formula & symmetry & functional & remark & energy relative to the composition-weighted average of W2MoSi6 and W2MoGe6 in their C222 forms [meV/atom] \\
\hline
W2MoSi5Ge & #5 & PW91 & doubtful: it includes the strain energy of another functional's geometry & 14.38 \\